Calculated properties

Q: What does hybrid DFT (HSE06) give for Ti at an interstitial site in silicon (charge +1, spin 3/2, about Td symmetry, nucleus: Si with 4 Si at 2.35 to 2.36 Å, 4.53 Å from the atom with the most spin, mean of 12 alike) (remark: the isotropic part lacks core polarization)?
A: The ²⁹Si principal hyperfine coupling constant (smallest in magnitude) is -1.87 MHz, the middle principal silicon-29 HFC value by magnitude is -1.92 MHz and the largest-magnitude principal component of A(²⁹Si) is -2.28 MHz.